Calculated properties

Calculations on the reaction Cd(CH3)* + F* + CH4(g) → Cd(CH3)2* + HF(g) at a top Cd atom (originally bonded to 7 F) on CdF2(111) (surface area of 1.50 nm² per cell) with rev-vdW-DF2//r²SCAN+rVV10 (remark: not checked against measurements; a state may be metastable) yield a reaction energy of the ligand's uptake of 2.63 eV. Calculations on the gas-phase reaction W2O4Cl4 → 2 WO2Cl2 with optB88-vdW//PBE0-D3(BJ) (remark: not checked against measurements) yield a dissociation enthalpy at 298 K of 57.0 kJ/mol. With r²SCAN, we obtain for B at the Σ11 (113)[1-10] symmetric tilt grain boundary in fcc Rh (most stable site, one solute atom per 0.84 nm²) a shortest B-Rh distance from the solute of 2.09 Å, a Bader charge of the B solute of 0.21 e and a Voronoi volume of the B solute of 8.9 Å³. With PBEsol on HSE06 geometries, we obtain for Cd on Si's site in diamond cubic Si (Fd-3m) (charge 0, spin 1, about C3v symmetry, nucleus: Si with 4 Si at 2.33 to 2.36 Å, 4.71 Å from the atom with the most spin, mean of 3 alike) (remark: the ground state is unsure) a net spin on the atom (in its Voronoi cell) of 0.015 electrons. Calculations on gaseous Mn(EtCp) (name: (ethylcyclopentadienyl)manganese) with ωB97M-V//ωB97X-D3(BJ) yield a vertical ionization energy of 6.67 eV and an adiabatic ionization energy of 6.42 eV. Calculations on a free-standing 0.61 nm diameter [0001] nanowire of WC (P-6m2) (8 atoms per repeat, as W4C4, 300 K, current along the wire) with r²SCAN (remark: not checked against measurements; partly reconstructed from the ideal cut; magnetic here, unlike the bulk, perhaps spuriously; functionals differ widely on its moments) yield a ballistic conductance of 3.88 G₀, a ballistic conductance per cross-sectional area of 1.02 ×10¹⁵ S/m², a ratio to the bulk's ballistic conductance per area of 4.61, a ratio to the bulk's conductivity (at the same constant relaxation time) of 7.96 and a share of the ballistic conductance in the majority spin channel of 64 %. Calculations on Co(CH2CHCH2)* → Co(CH2CHCH)* + H* on Si-precovered Co/Si-terminated CoSi(100) (15.4 Si/nm²) (in-plane cell area 1.17 nm²) with rev-vdW-DF2 (remark: this method missed its lab check on clean surfaces' barriers; the surface itself rearranges; the barrier may be too low, as DFT didn't follow the whole path) yield an energy of the transition state less that on the clean surface, both relative to the gas of -0.36 eV. Calculations on the reaction 1/2 H2(g) → H(surface) on initially bare AlN(10-10), after adsorbing 4.3 H per nm² (0.93 nm² cell) with rev-vdW-DF2//r²SCAN+rVV10 (remark: not checked against measurements) yield a mean reaction energy (from zero up to this coverage) of -0.87 eV and a mean reaction energy (from 2.2 per nm² up to this coverage) of -0.96 eV. Calculations on the gas-phase dissociative electron attachment e⁻ + IrCp(N2) → Ir(N2) + Cp⁻ with PBE0-D3(BJ)//ωB97X-D3(BJ) (remark: not checked against measurements) yield a thermochemical threshold energy at 0 K of 1.82 eV. With r²SCAN+rVV10, we obtain for a top Cu atom (originally bonded to 4 Cl) on CuCl2(001) (surface area of 1.67 nm² per cell) (remark: a lower magnetic state may exist) a Bader charge of the Cu atom of 1.01 e and a length of the Cu atom's shortest bond to the surface of 2.28 Å. With r²SCAN, we obtain for a random zinc-blende Al0.25In0.75As alloy a lattice constant a of 5.996 Å, a mean Al-As bond length of 2.483 Å and a mean As-In bond length of 2.637 Å. Calculations on the reaction 2 Al(CH3)2Cl(g) + 1/2 [CoCl2]2(g) + H2(g) → Co(s) + 2 Al(CH3)Cl2(g) + 2 CH4(g) with ωB97M(2) with measured sublimation enthalpies (remark: the same calculation in ωB97M-V missed its lab check) yield a reaction enthalpy at 298 K of -3.39 eV.